Calculated properties

crystal & space group & theory & energy of formation [eV/atom] \\
\hline
LiAs$_{3}$O$_{8}$ & P2$_{1}$/c, #14 & r2SCAN+rVV10 & -1.5 \\